DFT results

Compound  Space group  System  Method  Remark  Result
SnSi2O6  C2  on the lattice of TiSi2O6  GW (G0W0 from PBE)  -  calculated minimum direct band gap 6.365 eV
ZrSSe  -  two-dimensional crystal, +2% biaxial strain in its plane  GGA-PBEsol  without LO-TO splitting  highest phonon wavenumber at q = 0 (without LO–TO splitting) 306 cm⁻¹
HgCdPCl  Pmm2  -1.2% biaxial strain in the (010) plane  MACE-MPA-0 (machine-learned potential)  -  strain energy 1.432 meV/atom; average in-plane normal stress (+ tensile, − compressive) -0.670 GPa
NiCo2Ru3  P-3m1  -  PET-OMat-S (machine-learned potential)  -  formation energy per atom 0.28 eV atom⁻¹
α-Ti  P63/mmc  +1% biaxial strain in the (0001) plane  GFN1-xTB (tight binding)  -  frequency of the lowest Γ-point optical mode (negative values denote imaginary frequencies) 154.0 cm⁻¹
ordered In0.75Al0.25P0.5As0.5  Pm  -  GGA-PBE  -  calculated minimum direct band gap 0.158 eV
GaAgSSe  -  two-dimensional crystal  PBE+SOC  -  density of states N(E) averaged over approximately E_F ± 0.2 eV 0.683 states/eV per atom
ordered InP0.6As0.2Sb0.2  R3m  -  PET-OMAD-S (machine-learned potential)  -  θ_D from elastic constants 241.7 K